First-principles data

At the r²SCAN+rVV10 level, ordered GeBr1.5Cl0.5 (No. 12) shows an energy separation between the two highest valence bands of 0.25 eV.